Formula & Space group & System & Theory & Calculated band gap [eV] \\
\hline
ordered Ga$_{0.25}$Al$_{0.75}$P$_{0.5}$As$_{0.5}$ & Amm2, #38 & under 2 GPa pressure & GLLB-SC & 2.16 \\
Ru$_3$GeSi$_2$ & P4/mmm, #123 & - & LDA (VWN) & 0.00 \\
RuCoNiAl3 & P4mm & +2% biaxial strain in the (001) plane & HSE06 hybrid DFT & 0.00 \\
AlGe2Sb & I-42d & - & r2SCAN meta-GGA & 0.50 \\